First-principles data

| Crystal | Space group | System | Method | Remark | Result |
|---|---|---|---|---|---|
| a-InGaZnO (In:Ga:Zn = 1:1:2) | - | O atom (bonded to 1 In, 1 Ga and 1 Zn; 2.82 Å from the defect) at an O vacancy (charge 0; the missing O was bonded to 2 Ga and 1 Zn; nearest metals Zn at 1.5 Å, Ga at 1.8 Å, Ga at 2.1 Å, Zn at 3.1 Å and Zn at 3.3 Å) | HSE06 on r²SCAN geometries | such values missed their lab check; a learned potential made the glass; includes a lasting rearrangement of the glass | C_Q(¹⁷O) 5.92 MHz |
| a-InGaZnO (In:Ga:Zn = 1:1:4) | - | O atom (bonded to 1 Ga and 3 Zn; 3.65 Å from the defect) at interstitial H (charge +1; as a hydroxyl; nearest metals Zn at 2.3 Å, Ga at 2.4 Å, Zn at 2.5 Å, Ga at 2.6 Å and Zn at 3.1 Å) | LAK on r²SCAN geometries | such values missed their lab check; a learned potential made the glass; includes a lasting rearrangement of the glass | C_Q(¹⁷O) -2.09 MHz |
| the reaction Ni(tmeda)Cl2* + Si* → Ni(tmeda)Cl* + SiCl* on Ni(111) | - | tmeda: tetramethylethylenediamine | harmonic transition-state theory on RPBE//rev-vdW-DF2 | the path may rise further; only an estimate, as no saddle converged | log10 of the forward rate constant in s⁻¹ at 200 °C, per site at unit coverages 11.8; log10 of the forward rate constant in s⁻¹ at 300 °C, per site at unit coverages 11.9; log10 of the forward rate constant in s⁻¹ at 400 °C, per site at unit coverages 12.0; log₁₀(k_−1/s⁻¹), reverse step, per site with θ = 1 for each reacting adsorbate, T = 300 °C 0.0 |
| initially bare Mo(110), then modified (added H: 14.3 per nm²) | - | recoil ejection of MoH from the surface, kick along the outward normal to the group MoH as a whole with ligands that it shared with its neighbours, which has 10 Mo-Mo, 2 Mo-H and 2 H-Mo bonds to the surface and whose Mo lies 1.08 Å below the highest atom, 0.84 nm² cell at 0 K, one trajectory after a recoil of 8.426 eV, the departing fragment being the kicked atoms with any ligands that hung on them, less any that have broken away | r²SCAN molecular dynamics | - | μ of the departing fragment within its integration spheres at 144.26 fs 4.43 μB; μ of the departing fragment within its integration spheres at 194.8 fs 4.52 μB |
| AsH3 on an a-HfO2 slab with a surface density of 6.7 F per nm² | - | molecular adsorbate, areal density 0.84 nm⁻² | rev-vdW-DF2//r²SCAN+rVV10 | not checked against measurements; one small patch, and a learned potential made the glass; the surface is metastable, as it has a lower form; a bond of the surface opens | E_slab+ads − E_slab − E_ads,free -0.58 eV |
| Ti(OSiH3)2(OH)-OSiH3 + HF2⁻ reaction in water (Ti–O bond breaking, Ti silicate cluster model) | - | microsolvated by 3 extra waters, 1 mol/L etchant, metal binds the entering ligand first | ωB97M-V/SMD//B3LYP-D4 | this method missed its lab check; includes the metal's uptake of water; the metal may hold too few waters; forms with a further bridge, which can be much lower, were left out | ΔG of the reactant complex vs. separated reactants (25 °C) 13.3 kJ mol⁻¹; first transition-state free energy with respect to infinitely separated reactants (titanium–fluorine bond formation and hydrogen transfer, 25 °C) 20.4 kJ mol⁻¹; Gibbs free energy at 25 °C of intermediate Int1 (after the metal binds a new ligand other than water, before bond cleavage) referenced to the infinitely separated reactants -24.6 kJ mol⁻¹; Gibbs energy of the Ti–F bond-forming transition state (TS2) at 25 °C measured from the reactants at infinite separation 7.5 kJ mol⁻¹; relative Gibbs energy ΔG of INT2 (bond uncleaved, incoming non-water group bound to the metal, 25 °C, separated reactants as zero) -49.1 kJ mol⁻¹; relative Gibbs energy of the third transition state (hydrogen transfer, 25 °C, separated reactants = 0) -7.5 kJ mol⁻¹ |
| gas-phase ligand exchange MoCp2Cl2 + Si2H6 → MoHCp2Cl + SiH3SiH2Cl | - | - | transition-state theory with Eckart tunneling on PW6B95-D3(BJ)//ωB97X-D3(BJ) | not checked against measurements | log10 of the high-pressure-limit rate constant (cm³ molecule⁻¹ s⁻¹) at 100 °C -31.9; log10 of the high-pressure-limit rate constant (cm³ molecule⁻¹ s⁻¹) at 200 °C -28.4; log10 of the high-pressure-limit rate constant (cm³ molecule⁻¹ s⁻¹) at 300 °C -26.1; log10 of the high-pressure-limit rate constant (cm³ molecule⁻¹ s⁻¹) at 400 °C -24.5 |
| wurtzite GaN | P63mc | Pb on Ga's site, charge 0, spin 1/2, about C3v symmetry, nucleus: N with 3 Ga at 1.92 to 1.93 Å and 1 Pb at 2.23 Å, 3.66 Å from the atom with the most spin, mean of 3 alike | HSE06 | - | isotropic part of the nitrogen-14 hyperfine tensor 52.7 MHz; ¹⁴N anisotropic hyperfine constant b (A∥ = a + 2b) 8.82 MHz; ¹⁴N nuclear quadrupole coupling constant 0.07 MHz; integrated spin magnetization in the atom's Voronoi volume 0.170 electrons; integrated s spin density inside the atomic PAW sphere 0.019 electrons; l = 1 component of the spin population in the atom's PAW sphere 0.118 electrons |
| α-Al2O3 | - | C-for-O substitution neighboring a Zr-for-Al substitution, lowest-energy configuration for each charge state | DD-r²SCAN | not checked against measurements | transition level ε(−1/0) measured from the VBM 5.82 eV; pressure dependence of the (0/-1) level above EV, d(ET − EV)/dP 12 meV/GPa; pressure coefficient of EC − ε(0/-1) 38 meV/GPa |
| short-circuited Pt(111)/Hf0.5Zr0.5O2(111)/Pt(111) capacitor with the film in the ferroelectric Pca2_1 phase | - | 6 cation planes thick, ordered alloy, fcc Pt strained to fit the film, abrupt single-domain model, polarization counted from cubic fluorite, with 1/2 O added and 1/2 H added for each outermost cation at its top interface, polarized toward the top interface | r²SCAN+rVV10 | not checked against measurements; an electrode reconstructed | normalized out-of-plane polarization P/P_bulk in the middle of the film 113 % |
| gaseous TePhCl | - | name: chloro(phenyl)tellurium | G0W0@ωB97X-D3(BJ)//ωB97X-D3(BJ) | not checked against measurements | binding energy of occupied level 8, counted from the highest, with levels of like energy grouped 13.2 eV; binding energy of occupied level 9, counted from the highest, with levels of like energy grouped 14.0 eV; binding energy of occupied level 10, counted from the highest, with levels of like energy grouped 14.9 eV; binding energy of occupied level 11, counted from the highest, with levels of like energy grouped 15.4 eV; binding energy of occupied level 12, counted from the highest, with levels of like energy grouped 15.8 eV; binding energy of occupied level 13, counted from the highest, with levels of like energy grouped 17.3 eV |
| Si(110), with one H on each top Si atom | - | ordered monolayer of the alkyne C6H10 (Si-H* + R-C≡CH → Si-CH=CHR*, R = butyl) | rev-vdW-DF2 | not checked against measurements; a small difference, which magnifies errors | reaction energy ΔEr per molecule inserted into the monolayer (from 3.19 to 4.79 molecules/nm², negative if downhill) -2.1 eV |
| Si/GaAs(110) (single adatom, bare surface) | - | - | transition-state theory on PBEsol with r²SCAN+rVV10's prefactor | the same calculation in r2SCAN+rVV10 missed its lab check on barriers; the adatom is metastable, as it's lower once it enters or rearranges the surface | hopping rate per path in the second easiest direction at 25 °C 0.00089 s⁻¹; hopping rate per path in the second easiest direction at 100 °C 1.3 s⁻¹; hopping rate per path in the second easiest direction at 250 °C 5200 s⁻¹; hopping rate per path in the second easiest direction at 400 °C 520000 s⁻¹ |
| interstitial O near the interface of SiO2 on 4H-SiC(11-20) | - | 0.8 Å into the amorphous SiO2 from interface 1, bonded to 2 Si at charge +1, bonded to 2 Si at charge -2, Fermi level at the VBM of 4H-SiC, against O2 molecules | HISS | one site in one model; the defect moves or rebonds away from this site; a charge may be bound only by the small cell; not checked against measurements | formation energy for a defect charge of +1 0.02 eV |
| intermediate along the aqueous H2O2 oxidation pathway of the Si–Si bond in the silicon model cluster SiH2(SiH3)-SiH3 | - | 2 further explicit waters, etchant at 1 mol/L, multistep oxidation; at this point: with the bond whole | ωB97M-V/SMD//B3LYP-D4 | - | Wiberg index of the scissile Si–Si bond to the leaving group 0.96; charge of the central Si in Knizia's intrinsic atomic orbital scheme 0.16 e; leaving-silicon IAO charge 0.52 e |
| dissociation of adsorbed CH3CH(CH3)NC(CH3)NC(CH3)CH3 into CH3CH(CH2)NC(CH3)NC(CH3)CH3* and H* on Al-terminated NiAl(100) | - | - | rev-vdW-DF2 | - | breaking C-H bond distance at the TS 1.47 angstrom; transition-state imaginary-mode wavenumber with immobile slab atoms, sign dropped 1363 cm-1; net Bader charge on the adsorbate in the activated complex -2.40 e; ZPE difference between transition state and initial state -0.19 eV |
| aqueous cleavage of the Si-O bond of Si(OH)3-OH by water (helped by F⁻) | - | associative attack at 1 molar etchant, with 3 more water molecules included explicitly | LC-ωPBE-D3(BJ)/SMD//B3LYP-D4 | this method missed its lab check | ΔG(separated reactants → product complex) at 25 °C 10.0 kJ mol⁻¹ |
| rock-salt AlN co-doped with 8.33 at.% Sr and 8.33 at.% Ge (cation basis) | - | fully relaxed, single Al40Sr4Ge4N48 SQS | LDA | the same calculation in r2SCAN+rVV10 missed its lab check | relative energy with respect to the wurtzite phase 351.2 meV per formula unit |
| a-InGaZnO (In:Ga:Zn = 1:2:1) | - | In atom (bonded to 5 O at 2.01 to 2.27 Å), sample 6, generated by quenching, no defect introduced | r²SCAN with semicore states | such values missed their lab check, which had only other elements; a learned potential made the glass | ¹¹⁵In NMR quadrupolar coupling parameter C_Q -158 MHz |
| F-covered Si0.5Ge0.5(100) surface (2×1, 1 F on each dimer atom) | - | etch step (*Ge)(*Si)GeF2 + F2(g) → (*Ge)GeF3 + *SiF (F2 breaking the Ge-Si back bond; once the site has reacted with 1 F2), at the Ge (initially F 1.72/1.78 Å, Si 2.40 Å, Ge 2.43 Å) where the 2.40 Å bond breaks, 1.22 nm² cell area | HSE06-D3(BJ)//r²SCAN+rVV10 | its k-points omit Γ, so the gap may be too wide; one random arrangement of the alloy | calculated initial thin-slab band gap including surface states 1.91 eV; slab HOMO energy vs. vacuum before the reaction step -7.36 eV; E_LUMO − E_vac of the slab before reaction -5.45 eV |
| a-InGaZnO (In:Ga:Zn = 2:3:1) | - | O atom (bonded to 2 Ga and 1 Zn at 1.80 to 1.93 Å), sample 5, generated by quenching, no defect introduced | LAK on r²SCAN geometries | such values missed their lab check; a learned potential made the glass | C_Q(¹⁷O) 5.05 MHz |
| Si-O bond-breaking step in wet etching of SiO2 (modeled by the SiF3-OSi(OH)3 cluster) by liquid water | - | in pure water, 6 extra waters treated explicitly, associative pathway other than the most favorable one found | r²SCAN-D4/SMD//B3LYP-D4 | this method missed its lab check; rough, as a constrained structure stands in for a saddle | Gibbs free energy of activation ΔG‡ at 25 °C for the greatest climb from the reactants or any previously reached minimum 36.2 kJ mol⁻¹ |
| (V_N + 2H) defect near the interface of Si3N4 on the polar surfaces of GaN | - | interface 2, GaN (000-1) (N face)/amorphous Si3N4, d = 1.4 Å into the Si3N4 | HISS | one site in one model; not checked against measurements | passivation reaction energy relative to H2 molecules, with the Fermi level at GaN midgap (negative if exothermic) -1.75 eV |
| Ir | Fm-3m | cleavage through a sheet of interstitial H in the (100) plane, 13.54 H per nm² or 1 per primitive cell of the plane, neutral cell, cut between atomic planes 1.92 Å apart, with H in the crystal before cleaving | r2SCAN | - | Bader charge on H -0.15 e; shortest H-Ir interatomic distance 1.824 angstrom; expansion perpendicular to the sheet 0.44 angstrom |
| monoclinic ZrO2 | P21/c | C on O's site next to C on O's site, charge +1, spin 1/2, on the O site with 3 Zr at a mean 2.09 Å and the O site with 3 Zr at a mean 2.09 Å, about C1 symmetry, nucleus: Zr with 6 O at 2.04 to 2.29 Å and 1 C at 2.36 Å, 3.27 Å from the atom with the most spin | HSE06 | hardly checked against measurements for such a metal; the orbital term is left out, and may be large; the isotropic part lacks core polarization | Zr-91 spin-dipolar hyperfine constant A_dip (A∥ = A_iso + 2A_dip) -4.57 MHz |
| Al(N(CH3)2)I2 adsorbed on Al/Cu-terminated η2-CuAl(001) (axes b < c < a) | - | - | RPBE//rev-vdW-DF2 | the same calculation in rev-vdW-DF2 missed its lab check | chemisorption or physisorption energy (negative if bound) -1.48 eV; ΔE_form, energy zero set by solid Al and CH4, NH3, HI and H2 gases -1.29 eV |
| 4H-SiC | P6_3mc | As-for-Si substitution neighboring a Ti-for-Si substitution, 4H polytype, charge 0, spin 1/2, on the hexagonal site of Si and the quasi-cubic site of Si, about Cs symmetry, nucleus: C with 2 Si at 1.86 Å, 1 As at 1.89 Å and 1 Ti at 2.13 Å, 2.13 Å from the atom with the most spin | HSE06 | - | isotropic ¹³C hyperfine coupling constant -14.9 MHz; b(¹³C) (where A∥ = a + 2b) 0.94 MHz; integrated spin magnetization in the atom's Voronoi volume 0.020 electrons; integrated s spin density inside the atomic PAW sphere -0.002 electrons; l = 1 component of the spin population in the atom's PAW sphere -0.012 electrons |
| amorphous SiO2 with 4.1 OH/nm² | - | band of the bend of OH bonded to Si (the highest in wavenumber of 3 such; one mode per cell) at the reacting site before the step O-H* + SiMe3(NEt2) → O-SiMe2(NEt2)* + CH4, A_cell = 1.5 nm² | PBEsol | such values missed their lab check in r2SCAN+rVV10; one small patch, and a learned potential made the glass | wave number (harmonic) 1176 cm-1 |
| pristine copper (100) substrate | - | surface Cu atom (bonded to 8 Cu, and to C of the adsorbate; level with the adsorbate-free surface's top heavy atom; one of 4 alike) beside reacted Mo(CO)6 (split into C5MoO5 (on Cu) and CO (on Cu)), surface concentration Γ = 0.99 nm⁻² | r²SCAN+rVV10 | other products may be lower | smallest bond length d(Cu–Cu) 2.45 angstrom; maximum bond distance r_max(Cu–Cu) 2.55 angstrom; interatomic distance of the Cu-C bond (substrate to adsorbate) 2.10 angstrom |
| a-InGaZnO (In:Ga:Zn = 4:2:3) | - | O atom (bonded to 1 In, 2 Ga and 1 Zn; 2.79 Å from the defect) at an O vacancy holding one H (charge -1; as H on metal; the missing O was bonded to 1 In, 1 Ga and 2 Zn; nearest metals Zn at 1.6 Å, Ga at 1.7 Å, Zn at 2.0 Å, In at 2.6 Å and Zn at 3.2 Å) | LAK on r²SCAN geometries | such values missed their lab check; a learned potential made the glass; it may ionize in a larger cell; metals trap two of the electrons, and in HSE06 such forms are almost never as stable as charge +1 | C_Q(¹⁷O) -1.77 MHz |
| wurtzite ZnO with Si on 4.17% of the cation sites and compensating vacancies on 4.17% of the cation sites | - | stress-free, one quasi-random Zn44Si2O48 cell, lowest unconstrained path found for polarization reversal in 48 formula units | r²SCAN+rVV10 | - | volume per cation at the transition state 23.62 Å^3; (c/a)_TS 1.606; calculated energy gap (at the transition state) 1.2 eV |
| TS1 along the solution-phase (water) Si-Si bond-cleavage path of SiH2(SiH3)-SiH3, a Si cluster model, by the HF2⁻ ion | - | 4 further explicit waters, etchant at 1 mol/L, associative path; at this point: Si-F forms and 2 H transfers | ωB97M-V/SMD//B3LYP-D4 | - | Wiberg index of the scissile Si–Si bond to the leaving group 0.89; charge of the central Si in Knizia's intrinsic atomic orbital scheme 0.41 e; leaving-silicon IAO charge 0.24 e; Wiberg bond index of the forming Si–F bond 0.19 |